formula & space group & case & functional & remark & isotropic part of the ²⁹Si hyperfine tensor [MHz] & silicon-29 dipolar hyperfine coupling constant (A∥ − A$_{iso}$)/2 [MHz] \\
\hline
diamond cubic Si & Fd-3m & N on Si's site next to a vacancy of Si, charge 0, spin 1/2, about Cs symmetry, nucleus: Si with 4 Si at 2.36 Å, 3.8 Å from the atom with the most spin & r2SCAN on HSE06 geometries & the isotropic part lacks core polarization & -29.0 & -4.75 \\